First-principles data

| crystal | space group | case | functional | remark | result |
|---|---|---|---|---|---|
| Ca₃Pd₄Bi₈ | Pbam | cadmium interstitial | r2SCAN+rVV10 | with one Pd atom pushed out of its site | ΔV on adding one Cd atom 31.7 Å3 |
| ordered CdTe₀.₂Se₀.₈ | P3m1 | native cadmium interstitial | r2SCAN+rVV10 | - | ΔV on adding one Cd atom 18.8 Å3; change in the cell's net magnetic moment due to a single cadmium interstitial 0.00 μ_B |